First-principles data

Compound & Space group & Case & Theory & Remark & Result \\
\hline
Y3TlZnP4 & P-43m, No. 215 & +0.8% isotropic strain within the (001) plane & DFT-PBE & - & lowest optical phonon at the zone centre (negative if imaginary) 49.85 cm⁻¹; mean electronic relative permittivity 8.369 \\
MgYAuCd & F-43m, No. 216 & - & PET-OMat-S (machine-learned potential) & without LO-TO splitting & top optical phonon 191 cm-1 \\
ordered Cd0.2Hg0.8S & R3m, No. 160 & - & DFT-PBEsol & - & density 7.034 g/cm³; mean distance to the nearest neighbour 2.543 Å; lattice constant a 4.158 Å; lattice constant c 50.86 Å; mean distance from the S site to its 4 nearest neighbours 2.545 Å \\
Si3C5 & - & two-dimensional crystal & DFT-HSE06 & - & calculated band gap 1.7 eV \\
ordered Sn0.2Si0.8C & P3m1, No. 156 & +2% uniaxial deformation along [0001] & HSE06@PBE & - & calculated smallest direct gap 3.305 eV \\
Sn2CSe6 & C222, No. 21 & P = 1.5 GPa & DFT-PBEsol & - & longest distance from Se to its first shell of neighbours 2.548 Å; change in volume -5.230 % \\
BaMnPAs & I4/mmm & at 2 GPa & DFT-PBEsol & - & density of states within about 0.2 eV of the Fermi level 0.524 states/eV per atom; largest spin moment on one atom 2.631 μB \\
carbon & - & two-dimensional crystal, uniaxial strain of -1.5% parallel to the shortest primitive vector & DFT (LDA) & doubtful & work function 4.4 eV \\
B2 ruthenium monosilicide & - & - & RPBE & - & volume 13 Å³/atom \\
CoRh4Al5 & P4/m, No. 83 & P = 5 GPa & DFT-PBEsol & - & volume 12 Å³/atom \\
ZrNbCN & R3m, No. 160 & +3% uniaxial deformation along [11-20] & DFT-PBEsol & - & density of states within about 0.2 eV of the Fermi level 0.339 states/eV per atom; mean Fermi velocity 6.593 10⁵ m/s; energy relative to the unstrained cell 12.65 meV/atom; uniaxial stress, positive in tension 11.81 GPa \\
RuNiSi2 & P2_1, No. 4 & -3% uniaxial deformation along [001] & DFT-PBEsol & - & energy relative to the unstrained cell 9.572 meV/atom; uniaxial stress, positive in tension -8.622 GPa \\
GeSi7 & Pmm2 & at 1 GPa & PET-OMat-S (machine-learned potential) & without LO-TO splitting & top optical phonon 503 cm-1 \\
defect chalcopyrite zinc gallium telluride & - & - & PET-MAD-S 1.6 (machine-learned potential) & - & volume 31 Å³/atom \\
Hf2VTiO8 & C222, No. 21 & - & DFT-r2SCAN & - & net moment 0.1 μB/atom \\
ZrAl8 & I4/mmm & - & PET-OMat-S (machine-learned potential) & - & elastic constant C11 142.1 GPa; elastic constant C12 65.98 GPa; elastic constant C13 51.92 GPa; elastic constant C33 156.9 GPa; elastic constant C44 32.93 GPa \\
NiNb2O6 & P-1 & - & vdW-DF-C09 & doubtful: it includes the strain energy of another functional's geometry & energy of formation -2.4 eV/atom \\
LaY3N4 & Cmmm, No. 65 & +2% isotropic strain within the (001) plane & DFT-PBEsol & - & longest distance from N to its first shell of neighbours 2.569 Å; strain normal to the (001) plane -1.094 % \\
Ba2ZrPbO6 & P4/mmm, No. 123 & P = 2.5 GPa & DFT-PBEsol & - & lattice constant a 4.218 Å; lattice constant c 8.392 Å; density 7.441 g/cm³; mean distance to the nearest neighbour 2.263 Å; mean distance from the Zr site to its 6 nearest neighbours 2.090 Å \\
Ir2Pd & I4/mmm, No. 139 & -2% uniaxial deformation along [001] & SCAN & - & density of states within about 0.2 eV of the Fermi level 1.142 states/eV per atom \\
Pb2SnMg2S5 & R3m & - & DFT (LDA) & - & energy of formation -1.0 eV/atom \\
double perovskite Ba2ScNbO6 & Fm-3m, No. 225 & - & DFT-PBEsol & - & shear modulus (Hill average) 98.89 GPa; Young's modulus (Hill average) 246.0 GPa; Poisson's ratio (Hill average) 0.244; longitudinal speed of sound in a polycrystal 6.916 km/s; transverse speed of sound in a polycrystal 4.026 km/s \\
ordered NbAs0.5P0.5 & Imm2, No. 44 & +2% uniaxial deformation along [001] & DFT-PBE & - & longest distance from As to its first shell of neighbours 2.661 Å; mean transverse strain -0.517 % \\
cubic calcium ruthenium trioxide & - & - & DFT-PBE & not the ground state & net moment 0.4 μB/atom \\